First-principles data

Compound  Symmetry  Theory  Occupation n_5d per Pt atom  Occupied Pt 5d band center relative to the Fermi level [eV]
MnNi2PdPt  P21/m  r2SCAN  9.1  -3.54